| Compound | Space group | Theory | Mixing enthalpy with respect to F-43m InSb and F-43m InN [meV/atom] |
|---|---|---|---|
| In4NSb3 | P-43m | PET-OMAD-S (machine-learned potential) | 157.0 |